compound  space group  system  functional  remark  surface energy σ [J/m2]
Ta2W5  R-3m  (0001) surface, 19.3 Å film  DFT (PBEsol)  -  3.8
ZnIr2Sn2  P-3m1, no. 164  (0001)-oriented surface, 11.0 Å thick layer  DFT (r2SCAN)  -  0.7
Pd2Au2AgCu2  C2/m, no. 12  (001)-oriented surface, 17.7 Å thick layer  EAM (force field)  -  1.6
zinc metastannate (ZnSnO3)  Pnc2, no. 30  (010)-oriented surface, 7.8 Å thick layer  MACE-MPA-0+D3(BJ) (machine-learned potential)  -  1.4
IrPTe  P213, no. 198  (001)-oriented surface, 12.0 Å thick layer  DFT (LDA)  doubtful: it includes the strain energy of another functional's geometry  1.5
arsenopyrite-type rhodium diphosphide  P21/c, no. 14  (100)-oriented surface, 10.6 Å thick layer  SCAN+rVV10  doubtful: it includes the strain energy of another functional's geometry  1.4
NaCl-type radium oxide  -  (110)-oriented surface, 10.0 Å thick layer  SCAN+rVV10  doubtful: it includes the strain energy of another functional's geometry  0.9
La3PtTe2  I4/mmm, no. 139  (100)-oriented surface, 8.9 Å thick layer  rev-vdW-DF2  doubtful: it includes the strain energy of another functional's geometry  0.9
TaGeSb  P4/nmm, no. 129  (100)-oriented surface, 9.3 Å thick layer  PET-OMAD-S (machine-learned potential)  -  1.6
KBiSe2  R3m, no. 160  (11-20)-oriented surface, 4.2 Å thick layer  DFT (PBEsol)  -  0.3
barium monosilicide (BaSi)  Pnma, no. 62  (010)-oriented surface, 10.2 Å thick layer  SevenNet-0 (machine-learned potential)  -  0.3
MgNi6In5  C2/m, no. 12  (100)-oriented surface, 19.6 Å thick layer  DFT (LDA)  doubtful: it includes the strain energy of another functional's geometry  1.4
SrZnBiH  P3m1, no. 156  (11-20)-oriented surface, 9.0 Å thick layer  DFT (r2SCAN)  -  0.6
InSn5  Cmmm, no. 65  (010)-oriented surface, 7.2 Å thick layer  DFT (LDA)  doubtful: it includes the strain energy of another functional's geometry  0.6
sodium chromate (Na2CrO4)  I-42m, no. 121  (100)-oriented surface, 5.5 Å thick layer  DFT (PBEsol)  -  0.2
ruthenium monoboride (RuB)  Immm, no. 71  (100)-oriented surface, 5.8 Å thick layer  DFT (r2SCAN)  -  2.7
Ca2Ir2In  P4/mbm, no. 127  (100)-oriented surface, 13.7 Å thick layer  DFT (PBEsol)  -  1.2
Ti5WZn2  I4/mmm  (100) surface, 9.0 Å film  r2SCAN+SOC  doubtful: it includes the strain energy of another functional's geometry  2.1
VNiSi  Pnma  (100) surface, 11.8 Å film  PET-OMat-S (machine-learned potential)  -  2.9
GaB2P2Sb  P3m1  (11-20) surface, 9.0 Å film  DFT (LDA)  doubtful: it includes the strain energy of another functional's geometry  1.0
Ba5SnS6  C2/m, no. 12  (010)-oriented surface, 13.3 Å thick layer  SCAN+rVV10  doubtful: it includes the strain energy of another functional's geometry  0.7
Rb3CrH6  Fm-3m, no. 225  (110)-oriented surface, 9.3 Å thick layer  hybrid DFT (HSE06)  -  0.3
SrPd4Si2  P42/mnm, no. 136  (001)-oriented surface, 3.8 Å thick layer  DFT (PBEsol)  -  1.5
NaAcPo2  R-3m  (10-10) surface, 8.3 Å film  HSEsol  doubtful: it includes the strain energy of another functional's geometry  0.6
ordered InAs0.6Sb0.4  C2/m, no. 12  (001)-oriented surface, 13.1 Å thick layer  hybrid DFT (HSE06)  doubtful: it includes the strain energy of another functional's geometry  0.3
Sr2Sn  Pnma, no. 62  (001)-oriented surface, 20.0 Å thick layer  r2SCAN+D3(BJ)  -  0.7
Ca3PdGa3Ge2  P-62m, no. 189  (10-10)-oriented surface, 6.0 Å thick layer  MACE-MPA-0 (machine-learned potential)  -  0.8
Nb3TiC2Ge2  P3m1, no. 156  (11-20)-oriented surface, 6.3 Å thick layer  DFT (r2SCAN)  -  2.3
MgRuO4  P2/c, no. 13  (001)-oriented surface, 10.1 Å thick layer  BEEF-vdW  doubtful: it includes the strain energy of another functional's geometry  1.0
Au2CuSn4  C2/m, no. 12  (001)-oriented surface, 17.6 Å thick layer  hybrid DFT (HSE06)  doubtful: it includes the strain energy of another functional's geometry  0.6
Sc3Cu  Pnma, no. 62  (010)-oriented surface, 4.3 Å thick layer  DFT (PBEsol)  -  1.6
Sc4Ag2ZnGa  R-3m, no. 166  (11-20)-oriented surface, 11.8 Å thick layer  DFT (r2SCAN)  -  1.3